Computed values

[DD-PBE0 on HSE06 geometries] ZnO, Mn_Zn center, charge +1, spin 2, about Cs symmetry, nucleus: Zn with 4 O at 1.95 to 2.02 Å, 3.26 Å from the atom with the most spin, mean of 2 alike: eQV_zz/h (⁶⁷Zn) = 10.5 MHz, spin-up minus spin-down electron count in the atom's Voronoi cell = 0.005 electrons